{"compound": "a-InGaZnO₄ (cooling rate 3 K/ps)", "system": "Zn atom (bonded to 4 O; to 5 O without the defect; 2.50 Å from the defect) at an O vacancy holding one H (charge +1; as H on metal; the missing O was bonded to 1 In, 1 Ga and 2 Zn; nearest metals Ga at 1.9 Å, Zn at 2.1 Å, Zn at 2.5 Å, In at 2.6 Å and Ga at 3.5 Å)", "method": "DFT (r2SCAN)", "remark": "such values missed their lab check; a learned potential made the glass", "zinc-67 quadrupolar coupling C_Q [MHz]": -29.1, "EFG tensor asymmetry": 0.86}